[DFT (PBEsol)] CrO4Ta [Cmmm, No. 65]: N(E) within ~0.2 eV of EF = 0.125 states/eV per atom, DOS spin polarization near EF = 96.56 %, maximum site-projected spin moment = 2.740 Bohr magnetons
[PBE+rVV10L] cubic NSc, (001) face, 8.9 Å thin film: N(E) within ~0.2 eV of EF = 0.016 states/eV per atom